{"formula": "a-In-Ga-O (cation ratio In:Ga = 1:1)", "case": "O atom (bonded to 2 In and 1 Ga; 3.84 Å from the defect) at interstitial H (charge -1; as H on metal; nearest metals Ga at 1.5 Å, Ga at 2.6 Å, Ga at 2.9 Å, In at 2.9 Å and Ga at 3.0 Å)", "xc": "DFT-r2SCAN", "remark": "such values missed their lab check; a learned potential made the glass; usually not the lowest form at this charge; includes a lasting rearrangement of the glass", "¹⁷O NMR quadrupolar coupling parameter C_Q [MHz]": 5.18, "EFG asymmetry parameter η": 0.52}
{"formula": "amorphous In-Zn oxide (In:Zn = 1:2)", "case": "O atom (bonded to 2 In and 2 Zn; 3.65 Å from the defect) at interstitial H (charge -1; as H on metal; nearest metals Zn at 1.7 Å, Zn at 1.8 Å, In at 2.9 Å, Zn at 3.0 Å and Zn at 3.2 Å)", "xc": "LAK on r2SCAN geometries", "remark": "such values missed their lab check; a learned potential made the glass; usually not the lowest form at this charge", "¹⁷O NMR quadrupolar coupling parameter C_Q [MHz]": 1.61}
{"formula": "amorphous 2:3:1 indium-gallium-zinc oxide", "case": "O atom (bonded to 1 In and 2 Ga at 1.82 to 2.22 Å), defect-free, melt-quenched sample 8", "xc": "DFT-r2SCAN", "remark": "such values missed their lab check; a learned potential made the glass", "¹⁷O NMR quadrupolar coupling parameter C_Q [MHz]": 6.17, "EFG asymmetry parameter η": 0.34}
{"formula": "a-Ga-Zn-O (cation ratio Ga:Zn = 5:1)", "case": "O atom (bonded to 3 Ga at 1.88 to 1.95 Å), defect-free, melt-quenched sample 4", "xc": "DFT-r2SCAN", "remark": "such values missed their lab check; a learned potential made the glass", "¹⁷O NMR quadrupolar coupling parameter C_Q [MHz]": 6.21, "EFG asymmetry parameter η": 0.30}
{"formula": "a-Ga-Zn-O (cation ratio Ga:Zn = 1:5)", "case": "O atom (bonded to 4 Zn; 3.07 Å from the defect) at interstitial H (charge +1; as a hydroxyl; nearest metals Zn at 2.4 Å, Zn at 2.4 Å, Zn at 2.5 Å, Zn at 2.6 Å and Zn at 2.8 Å)", "xc": "DFT-r2SCAN", "remark": "such values missed their lab check; a learned potential made the glass; includes a lasting rearrangement of the glass", "¹⁷O NMR quadrupolar coupling parameter C_Q [MHz]": 3.70, "EFG asymmetry parameter η": 0.54}
{"formula": "amorphous 1:3:6 indium-gallium-zinc oxide", "case": "O atom (bonded to 2 Ga and 2 Zn; 3.23 Å from the defect) at an O vacancy holding one H (charge +1; as H on metal; the missing O was bonded to 4 Zn; nearest metals Zn at 1.8 Å, Zn at 2.1 Å, Zn at 2.7 Å, Zn at 2.8 Å and Ga at 3.5 Å)", "xc": "HSE06 on r2SCAN geometries", "remark": "such values missed their lab check; a learned potential made the glass", "¹⁷O NMR quadrupolar coupling parameter C_Q [MHz]": 3.38}
{"formula": "a-In-Zn-O (cation ratio In:Zn = 1:5)", "case": "O atom (bonded to 1 In and 3 Zn; 2.53 Å from the defect) at an O vacancy (charge +2; the missing O was bonded to 1 In and 3 Zn; nearest metals Zn at 1.7 Å, Zn at 1.9 Å, Zn at 2.5 Å, In at 2.7 Å and Zn at 3.3 Å)", "xc": "LAK on r2SCAN geometries", "remark": "such values missed their lab check; a learned potential made the glass; includes a lasting rearrangement of the glass", "¹⁷O NMR quadrupolar coupling parameter C_Q [MHz]": 3.13}
{"formula": "a-Ga-Zn-O (cation ratio Ga:Zn = 2:1)", "case": "O atom (bonded to 2 Ga and 1 Zn at 1.82 to 2.01 Å) (the higher in coupling of 2 such), defect-free, melt-quenched sample 7", "xc": "HSE06 on r2SCAN geometries", "remark": "such values missed their lab check; a learned potential made the glass", "¹⁷O NMR quadrupolar coupling parameter C_Q [MHz]": 5.22}
{"formula": "amorphous 3:2:1 indium-gallium-zinc oxide", "case": "O atom (bonded to 2 In and 2 Ga at 1.87 to 2.46 Å), defect-free, melt-quenched sample 3", "xc": "HSE06 on r2SCAN geometries", "remark": "such values missed their lab check; a learned potential made the glass; the sign means little, as η is near 1", "¹⁷O NMR quadrupolar coupling parameter C_Q [MHz]": 3.50}
{"formula": "amorphous Ga-Zn oxide (Ga:Zn = 1:1)", "case": "O atom (bonded to 2 Ga and 1 Zn; 3.27 Å from the defect) at an O vacancy (charge +2; the missing O was bonded to 2 Ga and 1 Zn; nearest metals Zn at 1.8 Å, Ga at 2.0 Å, Ga at 2.4 Å, Ga at 3.0 Å and Zn at 3.2 Å)", "xc": "DFT-r2SCAN", "remark": "such values missed their lab check; a learned potential made the glass", "¹⁷O NMR quadrupolar coupling parameter C_Q [MHz]": 6.09, "EFG asymmetry parameter η": 0.32}
{"formula": "amorphous In-Ga-Zn oxide (In:Ga:Zn = 4:1:1)", "case": "O atom (bonded to 4 In; to 3 In without the defect; 2.55 Å from the defect) at interstitial H (charge -1; as a hydroxyl; nearest metals Zn at 2.3 Å, In at 2.6 Å, In at 2.6 Å, Zn at 2.9 Å and In at 3.0 Å)", "xc": "LAK on r2SCAN geometries", "remark": "such values missed their lab check; a learned potential made the glass; it may ionize in a larger cell; metals trap two of the electrons, and in HSE06 such forms are almost never as stable as charge +1", "¹⁷O NMR quadrupolar coupling parameter C_Q [MHz]": 2.70}
{"formula": "a-In-Ga-O (cation ratio In:Ga = 2:1)", "case": "O atom (bonded to 3 In and 1 Ga; 3.43 Å from the defect) at an O vacancy holding one H (charge +1; as H on metal; the missing O was bonded to 4 In; nearest metals In at 2.2 Å, In at 2.2 Å, In at 2.5 Å, In at 2.6 Å and Ga at 3.6 Å)", "xc": "HSE06 on r2SCAN geometries", "remark": "such values missed their lab check; a learned potential made the glass", "¹⁷O NMR quadrupolar coupling parameter C_Q [MHz]": -2.42}